crystal, space group, case, method, electron affinity χ [eV]
Fe2Se3S, Pm, "(110) surface, ending in SeS over 2 Fe, from the bulk band edges", DFT-HSE06, 3.83
cubic F₆TiV (100), "Fm3̄m, no. 225", "F-terminated, with TiVF₄ beneath, from the bulk band edges", r²SCAN+U, 4.72